According to the learned potential PET-MAD, at its own relaxed structure and not DFT's, indium niobium oxide (InNb2O6) in Pbcn has a volume in a learned potential, at its own relaxed structure of 12.01 Å³ per atom, a formation energy in a learned potential, at its own relaxed structures of -2.553 eV per atom and an energy above rivals in a learned potential, at its own relaxed structures of 60 meV per atom.

At the r2SCAN+rVV10 level, rocksalt AgBr in Fm-3m shows a shear modulus of 11 GPa and a Young's modulus of 30 GPa. In experiments on it, the shear modulus is 8.8 GPa and the Young's modulus is 25.3 GPa.

According to r2SCAN meta-GGA, Ti3MoAl2 in Cmmm has a formation energy of -0.41 eV per atom.

At the r2SCAN+rVV10 level, the Ta-Al-Bi compound Ta3Al3Bi4 in P6/mmm shows a formation energy of 0.27 eV per atom.

At the rev-vdW-DF2 level, AlCu5La12Si3S28 in P1 shows a density of 4.61 g/cm³ and an energy above competing phases of 17 meV/atom.

At the r2SCAN meta-GGA level, TiIr2O6 in P21/c shows a formation energy of -1.73 eV per atom.

According to r2SCAN meta-GGA, rubidium silver fluoride (Rb7Ag8F24) in Pm-3m has a formation energy of -2.00 eV per atom.

At the r2SCAN meta-GGA level, the Y-Mn-Al compound YMnAl4 in F-43m shows a density of 3.79 g/cm³, an energy above competing phases of 187 meV/atom, a cohesive energy of 3.86 eV/atom and a states at Fermi level of 0.45 per eV per atom.